Computed values

CV2 in Pbcn, (110) surface, 10.6 Å film
functional: DFT-r2SCAN
mean nearest-neighbour (NN) spacing: 1.966 Å
extent of the slab's atomic coordinates along the surface normal: 9.393 Å
separation of the closest pair of atoms: 1.887 Å

trigonal Y2Zn6Ge3 in P31m, #157, neutral Ge interstitial (Ge_i), 33 atoms/cell
functional: r2SCAN+SOC
mean density of states in a window of roughly ±0.4 eV centred on E_F: 0.211 states/eV per atom

monoclinic CaYAgS3 in P2_1/m, #11
functional: DFT-PBEsol
computed max. energy gap near E_F: 0.759 eV
computed E_LUMO − E_HOMO: 0.759 eV

monoclinic Ta2Pd4Au3(001) slab in C2/m, #12, 16.3 Å slab
functional: HSEsol
remark: doubtful: it includes the strain energy of another functional's geometry
surface energy σ: 1.95 J/m²

orthorhombic Hf2ZrIrN in Cmcm, #63
functional: DFT-r2SCAN
lattice parameter a: 3.278 Å
unit-cell edge length b: 11.44 Å
lattice constant c: 8.819 Å
density: 13.14 g/cm³
mean nearest-neighbour (NN) spacing: 2.373 Å
separation of the closest pair of atoms: 2.280 Å

ZrPt3Se5Te3 in P3m1
functional: r2SCAN+rVV10
lattice parameter a: 3.858 Å
lattice constant c: 22.31 Å

Sc3Ir2Co in Cmmm, (010) surface, 6.7 Å film
functional: r2SCAN+rVV10
remark: doubtful
magnetic moment: 0.14 μB per atom

BaRhBiO6 in P312, (11-20) surface, 8.1 Å film
functional: DFT-r2SCAN
magnetic moment: 0.07 μB per atom

tetragonal CaPd6Bi in P4/mmm, #123
functional: DFT-r2SCAN
mean density of states in a window of roughly ±0.4 eV centred on E_F: 0.477 states/eV per atom

trigonal GaAl5P4As2 in P3m1, #156, neutral missing P atom (v_P) (site 4 of 4), 36 atoms/cell
functional: DFT-r2SCAN
remark: doubtful
net spin magnetisation per cell: 1 Bohr magnetons

La3Zn2 in I4/mmm, Gd substituting for La (13-fold site), 1 in 15
functional: DFT-PBEsol
mean density of states in a window of roughly ±0.4 eV centred on E_F: 1.060 states/eV per atom
spin polarization near E_F: -4.01 %
net spin magnetisation per cell: 7.357 Bohr magnetons
maximum site-projected spin moment: 7.156 Bohr magnetons

rhombohedral silicon monotelluride in R-3m, #166, substitutional Al on the Si site (Al_Si), 1/14 substitution
functional: DFT (LDA)
substitution energy: -0.65 eV

La3Ni2N3P2 in I4/mmm
functional: PBEsol+DMFT
largest local d moment surviving at long times in the paramagnet: 0.010 Bohr magnetons
instantaneous d-shell moment (maximum over sites): 0.783 Bohr magnetons
quasiparticle mass renormalization: 1.027

monoclinic Y2CoSi2(010) slab in C2/m, #12, 6.1 Å slab
functional: HSE12
mean density of states in a window of roughly ±0.2 eV centred on E_F: 0.370 states/eV per atom
spin polarization near E_F: -24.19 %
maximum site-projected spin moment: 1.953 Bohr magnetons

monoclinic Sn4CdHgSe2Te4 in C2, #5
functional: optB86b-vdW
mean density of states in a window of roughly ±0.4 eV centred on E_F: 0.343 states/eV per atom

KNa3H4S4 in P1
functional: DFT-PBEsol
ΔE_f: -0.71 eV atom⁻¹

hexagonal YGaO3 in P6_3cm, #185, substitutional Cd on the Ga site (Cd_Ga), 1/6 substitution
functional: DFT-r2SCAN
lattice parameter a: 6.104 Å
lattice constant c: 11.72 Å
average nearest-neighbor distance at the 5-coordinate dopant site: 2.183 Å
ΔV_atom/V_atom: 2.599 %

tetragonal CrCu8 in I4/mmm, #139
functional: r2SCAN+rVV10
volume per atom: 11.7 A^3/atom

monoclinic HfTi5C3 in C2/m, #12, neutral missing C atom (v_C) (site 2 of 4), vs. pure elements, 36 atoms/cell
functional: mBEEF
remark: doubtful: it includes the strain energy of another functional's geometry
E_form: 2.64 eV

orthorhombic CaAuInGa(110) slab in Cmc2_1, #36, 8.3 Å slab
functional: DFT (LDA)
computed band gap: 0.00 eV

TiNiCuAl, (110) film, about 8 Å thick, with Co for the outermost Al
functional: DFT-PBEsol
mean density of states in a window of roughly ±0.2 eV centred on E_F: 0.844 states/eV per atom
spin polarization near E_F: -12.37 %
maximum site-projected spin moment: 0.486 Bohr magnetons

rhombohedral Hf2Zr5C7 in R-3m, #166, neutral missing Zr atom (v_Zr) (site 1 of 3), vs. pure elements, 42 atoms/cell
functional: PET-OMat-S (machine-learned potential)
E_form: 8.91 eV

SrCaMg4O6 in C2/m
functional: DFT-PBEsol
volume per atom: 11.8 A^3/atom

KBrF4 in I4/mcm, neutral K vacancy, 24-atom cell, from the pure elements
functional: DFT-PBEsol
E_form: 5.84 eV

GeSi2 in P21/m, neutral Ge vacancy (next to 2 Ge and 2 Si), 48-atom cell
functional: DFT-HSE06
remark: doubtful
net spin magnetisation per cell: 0.250 Bohr magnetons
maximum site-projected spin moment: 0.046 Bohr magnetons

orthorhombic GdRu2B2(010) slab in Fddd, #70, 4.4 Å slab
functional: HSEsol
workfunction: 4.06 eV

monoclinic Pd2PtZn2O8 in C2/m, #12
functional: DFT-HSE06
remark: doubtful: it includes the strain energy of another functional's geometry
mixing energy relative to Pd3Zn2O8 and Pt3Zn2O8 in the C2/m structure: -0.728 meV atom⁻¹

monoclinic AlBN2(010) slab in Pc, #7, 5.6 Å slab
functional: r2SCAN+rVV10
remark: doubtful: it includes the strain energy of another functional's geometry
surface energy σ: 2.65 J/m²

FeCo2PdNi4 in P-4m2, neutral Pd vacancy, 32-atom cell
functional: DFT-PBEsol
mean density of states in a window of roughly ±0.4 eV centred on E_F: 1.159 states/eV per atom
spin polarization near E_F: -62.01 %
net spin magnetisation per cell: 35.61 Bohr magnetons
maximum site-projected spin moment: 2.701 Bohr magnetons

tetragonal Mg2Zr2Ti in I4/mmm, #139
functional: EAM (force field)
incompressibility: 82 GPa

cubic Mn8CN in Fm-3m, #225
functional: DFT-HSE06
computed band gap: 0.00 eV

Sc4Sb2PS in Cmmm
functional: vdW-DF3-opt2
ΔE_f: -1.32 eV atom⁻¹